Computed values

We ran r2SCAN on a neutral oxygen interstitial in LaYH6O6 [P-6, #174] (supercell of 28 atoms) and found that its largest host-atom relaxation distance is 1.026 angstrom.
We ran MACE-MPA-0 (machine-learned potential) on Fe3Co2NiSn6 [Cmmm, #65] and found that its E_form is -0.08 eV/atom.
We ran LDA on an arsenic-for-selenium substitution in 1T-TiSe2 [P-3m1, #164] (As doping level: 25%) and found that its electronic density of states near the Fermi level (within about 0.4 eV) is 0.409 states/eV per atom.
When Mo3CrN4 [P-3m1, #164] is calculated with PBE (remark: doubtful), the cell volume per atom is 9.6 Å³/atom.
When a Fe2Co2PtNi(110) slab [P4/mmm, #123] (film thickness 6.1 Å) is calculated with PBEsol (remark: doubtful), the degree of spin polarisation around E_F is -66.87 %.
We ran PBE+D3(BJ) on a sheet of Bi2InSb3Te9 [Cm, #8] (2-layer slab) (remark: doubtful) and found that its ionisation energy is 4.82 eV.
We ran PET-OMat-S (machine-learned potential) on an aluminum-for-tin substitution in MoSn3S8 [R-3m, #166] (on 1 of 6 sublattice sites) and found that its ΔE_sub is -1.21 eV.
We ran r2SCAN on the (0001) surface of 4H-Ge [P63/mmc] (13.2 Å film, hydrogen-capped) and found that its electron affinity (EA) is 3.96 eV.
When the (010) surface of ScGaN2 [Pmmn] (4.5 Å film) is calculated with PBE, the average nearest-neighbour interatomic distance is 2.143 angstrom, the separation of the film's two opposite outermost atomic planes is 2.306 angstrom and the shortest interatomic distance d_min is 2.125 angstrom.
When a neutral missing magnesium atom (next to 2 Se and 2 Te) in Mg3SeTe2 [I-4m2, #119] (30-atom supercell, elemental reference states) is calculated with PET-OMat-S (machine-learned potential), the formation energy is 3.90 eV.
We ran PBE on a Ca2PbO4(010) slab [Pbam, #55] (film thickness 4.9 Å) and found that its electron affinity (EA) is 2.77 eV.
When a neutral tellurium interstitial in CsGdCdTe3 [Cmcm, #63] (supercell of 36 atoms) is calculated with r2SCAN, the highest spin moment of any atom is 7.021 μ_B.